Computed values

| Crystal | System | Functional | Remark | Result |
|---|---|---|---|---|
| V_O defect in the interface region of SiO2 on Si(111) | 2.5 Å from interface 2 in a-SiO2, coordinated by 2 Si | HSE06 | one site in one model | net spin moment (charge state +2) 0.00 μB; shortest distance across the vacancy, Si-Si (charge state +2) 4.81 Å |
| Si-I | interstitial B atom, lowest-energy configuration for each charge state | HSE06 | - | change in formation energy at a hydrostatic volume change of -1.5% (charge +1, Fermi level at the valence band top) -31 meV; change in formation energy at a hydrostatic volume change of +1.5% (charge +1, Fermi level at the valence band top) 28 meV; change in formation energy at -2% biaxial strain in the (001) plane in the most favourable orientation (charge +1, Fermi level at the valence band top) 32 meV; change in formation energy at +2% biaxial strain in the (001) plane in the most favourable orientation (charge +1, Fermi level at the valence band top) 205 meV; change in formation energy at -1% strain under uniaxial stress along [110] in the most favourable orientation (charge +1, Fermi level at the valence band top) 50 meV; change in formation energy at +1% strain under uniaxial stress along [110] in the most favourable orientation (charge +1, Fermi level at the valence band top) 39 meV |
| non-crystalline SiBCN with 8 atom % H (represented by Si28B24N54C8H10) | reaction B-C + H2O → B-OH + H-C of one molecule with one B-C bond, reaction at the bond whose TS lies lowest of those examined | PBE0-D3(BJ) on r²SCAN+rVV10 geometries | barely checked against measurements; the glass is a bond-switching model; this glass's gap and easiest reactions may be those of defects; probably about 0.2 eV too low, to judge by coupled cluster on molecules; the molecule may have easier ways to react | activation barrier (from the molecule's lowest state beside the bond) 1.11 eV |
| α-quartz SiO2(0001) with a surface F density of 9.7 nm⁻² | etch step (*O)SiF3 + FNO(g) → *ONO + SiF4(g) (FNO breaking the last Si-O back bond; once the site has reacted with 1 HF), periodic slab with a lateral area of 1.44 nm² | r²SCAN+rVV10 | not checked against measurements | adsorption energy before reaction (negative if bound) -0.27 eV; reaction energy (from the separated reactants to the separated products) -0.11 eV; reaction energy (from the separated reactants to the adsorbed products, before desorption) -0.47 eV; desorption energy of the gaseous product 0.36 eV |
| Ta substituting for one Nb atom at a depth of 1.2 Å in Si-terminated NbSi2(10-12) | - | rev-vdW-DF2 | - | height of Ta above the clean surface's top atoms -1.20 Å; displacement of Ta from the lattice site 0.02 Å; distance from Ta to the nearest Si 2.58 Å; Bader charge of Ta 0.81 e; largest displacement of a host atom 0.02 Å |
| gaseous Ru(OH) | name: hydroxoruthenium | ωB97M-V//ωB97X-D3(BJ) | - | ground-state spin multiplicity 4 |
| reaction (Cp)* → cyclo[CCHCHCHCH]* + H* on Si-terminated CoSi2(111) precovered with 2.0 Co(Cp) per nm² | simulation cell of 1.49 nm² in the surface plane | harmonic transition-state theory on r²SCAN+rVV10//rev-vdW-DF2 | the same calculation in rev-vdW-DF2 missed its lab check on clean surfaces' barriers | log10 of the forward rate constant in s⁻¹ (200 °C) 10.8; log10 of the forward rate constant in s⁻¹ (300 °C) 11.2; log10 of the forward rate constant in s⁻¹ (400 °C) 11.5; log10 of the backward rate constant in s⁻¹ (300 °C, per site at unit coverages) 6.6 |
| Zn/Ti co-doped rocksalt Al0.67Sc0.33N with 4.17% Zn and 4.17% Ti on the cation sites | unstressed, disorder represented by a single Al28Sc16Ti2Zn2N48 quasirandom cell | HSE06 on r²SCAN+rVV10 geometries | this method missed its lab check | calculated band gap (counting any defect levels) 2.21 eV |